Computed values

| formula | theory | remark | E_subst for Sb replacing Ru, with μ(Sb) = E(SbH3, gas) − (3/2)E(H2, gas) and μ(Ru) = E(solid Ru) per atom [eV] | segregation energy relative to the equivalent site 4.2 Å below the surface (negative if this site is favored) [eV] |
|---|---|---|---|---|
| single antimony atom substituted into the ruthenium lattice 2.1 Å beneath the (0001) face | r2SCAN+rVV10 on rescaled rev-vdW-DF2 geometries | the same calculation in rev-vdW-DF2 missed its lab check on pure metals | -0.54 | -0.08 |